Computed values

| compound | symmetry | case | theory | distance between the slab's top and bottom atomic planes, not counting H [Å] | minimum pair distance r_min (H atoms omitted) [Å] |
|---|---|---|---|---|---|
| (100)-oriented SnSi2Ge3 surface | I-4m2 | 8.1 Å film, hydrogen-capped | PBEsol | 6.213 | 2.388 |
| (11-20)-oriented SnGe4Si surface | P3m1 | 8.3 Å film, hydrogen-capped | PBE | 6.539 | 2.413 |